| formula | space group | functional | remark | energy of mixing from AlAsO4 and AlPO4 in the P3121 structure [meV/atom] |
|---|---|---|---|---|
| Al$_{3}$As$_{2}$PO$_{12}$ | C2, #5 | DFT-PBE | doubtful: it includes the strain energy of another functional's geometry | 0.870 |